DFT results

Within HSE06 hybrid DFT, Ge3Si5 (space group R3m) (on the lattice of Sn3Si5) is found to have a computed direct band gap of 0.595 eV.
Within r2SCAN meta-GGA, monoclinic RhBi2 (+3% biaxial strain in the (001) plane) is found to have a distance from Rh to its farthest first-shell neighbor of 2.843 Å and an out-of-plane strain ε_⊥ for the (001) orientation of -2.264 %.
Within GFN1-xTB (tight binding), a two-dimensional structure of WS2 (tungsten disulfide) (+1% biaxial strain in its plane) is found to have an elastic strain energy of 2.533 meV atom⁻¹ and an average in-plane stress (tensile positive) of 1.338 N/m.
Within r2SCAN+rVV10, In3P2As (space group P3m1) is found to have a modulus of rigidity (Hill average) of 32.38 GPa, a Young's modulus (Voigt–Reuss–Hill average) of 83.79 GPa, an elastic constant C11 of 117.6 GPa, an elastic constant C12 of 44.99 GPa and an elastic constant C13 of 39.07 GPa.
Within HSE06@PBE, Ge2CO2 (space group I-4m2) (-2.4% biaxial strain in the (001) plane) is found to have a computed energy band gap of 2.9 eV.
Zn4SeTe3 (space group R3m) (-0.75% uniaxial strain along [0001]) was studied in GGA-PBE, where its elastic strain energy equals 0.419 meV atom⁻¹ and its uniaxial stress (tension positive) equals -0.577 GPa.
CaPbHfTiO6 (space group Pm) (at 6 GPa) was studied in GGA-PBEsol (remark: doubtful), where its m_e* equals 0.81 m0.
Sn2GeSi (space group P-4m2) (-1% biaxial strain in the (001) plane) was studied in GFN1-xTB (tight binding) (remark: without LO-TO splitting), where its maximum zone-center phonon frequency (no LO-TO splitting) equals 340 cm⁻¹.
Within WC, MoLi7 (space group Fm-3m) is found to have a N(E) within ~0.2 eV of E_F of 0.475 states/eV per atom, a spin polarization near E_F of -10.48 % and a maximum atom-resolved spin moment of 2.512 Bohr magnetons.
Within GGA-PBE, Tl3AsSe2S (space group Cm) (-0.8% uniaxial strain along [001]) (remark: without LO-TO splitting) is found to have a maximum zone-center phonon frequency (no LO-TO splitting) of 327 cm⁻¹.
ST12 germanium was studied in HSE06 hybrid DFT (remark: doubtful: the step to a band edge, which was taken from another method's bands, may not hold here), where its computed direct band gap equals 0.749 eV.
Within PET-OMat-S (machine-learned potential), FeRhPtAl (space group Pmmm) (at 1.5 GPa) is found to have a V/N of 14 Å³ per atom.
W3Zr4MoSi8 (space group Pm) was studied in MACE-MPA-0 (machine-learned potential), where its frequency of the lowest Γ-point optical mode (negative values denote imaginary frequencies) equals 69.95 cm⁻¹.
HfTi3O8 (space group Cmmm) was studied in GGA-PBE, where its V/N equals 11 Å³ per atom.
Within r2SCAN meta-GGA, B20 ruthenium monosilicide (at 6 GPa) (remark: without LO-TO splitting) is found to have a maximum zone-center phonon frequency (no LO-TO splitting) of 460 cm⁻¹.
Within WC, Hg4Te3S (space group Cmmm) is found to have a N(E) within ~0.4 eV of E_F of 0.519 states/eV per atom.